First-principles data

1. Ni8Pt2Zn in C2/m: r²SCAN formation energy -0.09 eV/atom